Formula & Symmetry & Case & Functional & Remark & net unpaired spin inside the atomic Voronoi polyhedron [electrons] & Nd↑ − Nd↓ in the atom's PAW sphere [electrons] \\
\hline
monoclinic hafnia & P2_1/c, No. 14 & tungsten–oxygen complex (W_Hf–O_i), charge +1, spin 1/2, about C1 symmetry, nucleus: Hf with 7 O at 2.05 to 2.27 Å, 3.05 Å from the atom with the most spin & HSE & this charge is never the stable one & -0.009 & -0.008 \\